Within r2SCAN, Ca3Cu6As3SbP2 (No. 157) is found to have a formation enthalpy of -0.5 eV/atom.
The (10-10) surface of SrIn5 (P6/mmm) (9.0 Å film) was studied in HISS, where its electronic density of states near the Fermi level (within about 0.2 eV) equals 0.363 states/eV per atom.
Within HSE06, a (001)-oriented surface of Ru2Rh3Pt4 (No. 12) (11.6 Å slab) is found to have an electronic density of states near the Fermi level (within about 0.2 eV) of 0.941 states/eV per atom.
Within MACE-MPA-0 (machine-learned potential), La2PbSnO6 (No. 146) is found to have a mean atomic volume of 17 Å³/atom.